DFT results

We ran r2SCAN on orthorhombic Al3 As1 Bi3 In1 [Amm2] and found that its frequency of the lowest Γ-point optical mode (negative values denote imaginary frequencies) is 36.94 1/cm.
We ran vdW-DF3-opt1 on Sr2PtH4 [I4/mmm] and found that its frequency of the lowest Γ-point optical mode (negative values denote imaginary frequencies) is 87.30 1/cm.
When trigonal Cu1 W2 [P-3m1] is calculated with r2SCAN, the E_f is 0.3 eV/atom.
When hexagonal B4 Hf1 Ti1 [P6/mmm] (2 + 2 superlattice) is calculated with r2SCAN, the electrical resistivity at 300 K is 6 μΩ cm.
We ran r2SCAN on rhombohedral As1 Ga5 N4 [R3m] and found that its frequency of the lowest Γ-point optical mode (negative values denote imaginary frequencies) is 54.20 1/cm.
When rhombohedral Al1 S2 Sn1 [R-3m] is calculated with PBEsol, the average volume per atom is 21 Å^3/atom.
We ran PBEsol on trigonal F6 Na1 Rb1 Zr1 [P312] and found that its average volume per atom is 19 Å^3/atom.
We ran SevenNet-0+D3(BJ) (machine-learned potential) on rhombohedral Al2 Bi3 Ga1 H3 Rb3 [R3] (+1% uniaxial strain along [1-100]) and found that its frequency of the lowest Γ-point optical mode (negative values denote imaginary frequencies) is 42.64 1/cm.
We ran PBEsol on Ag3WO3F3 [R3] and found that its reciprocal of the direction-averaged inverse hole effective mass is 1.748 m₀, its c11 is 64.07 GPa, its c12 is 63.41 GPa, its c13 is 3.59 GPa and its c33 is 29.28 GPa.
We ran r2SCAN on tetragonal Al1 Cu2 Ir1 [P4mm] and found that its e-ph resistivity at 300 K (I ∥ ab) is 6.735 μΩ cm, its phonon-induced electrical resistivity in the c direction at 300 K is 16.54 μΩ cm, its λ is 0.196 and its average distance an electron travels between collisions at 300 K is 16.45 nm.
We ran r2SCAN on orthorhombic Ba2 Bi1 K1 O5 [Immm] (-3% biaxial strain in the (010) plane) and found that its calculated Eg^dir is 2.287 eV.
We ran PBEsol on tetragonal Mg2 Y1 Zn4 [I4/mmm] and found that its average volume per atom is 18 Å^3/atom.
When AuMnS2 [R-3m] is calculated with SevenNet-l3i5 (machine-learned potential) (remark: without LO-TO splitting), the top zone-centre optical mode is 439 1/cm.
We ran vdW-DF3-opt1 on orthorhombic Au4 S1 Se2 Te1 Tl4 [Imm2] and found that its average volume per atom is 28 Å^3/atom.
When orthorhombic Mo1 W4 [Fmmm] (+2.4% uniaxial strain along [010]) is calculated with HSE06, the average volume per atom is 16 Å^3/atom.
We ran PBEsol on orthorhombic Co1 Cs1 S2 [Immm] (remark: without LO-TO splitting) and found that its top zone-centre optical mode is 422 1/cm.